r²SCAN+U predicts that the calcium iron tungsten oxide Ca3Fe2W2O12 (space group R3m, rhombohedral) has a mean electron effective mass of 1.60 m_e.
r2SCAN predicts that monazite-type CaSO4 has an electron mass (along b) of 0.51 m_e, an electron mass (at 12° from a) of 0.52 m_e and an electron mass (at 12° from the normal to the ab plane) of 0.55 m_e.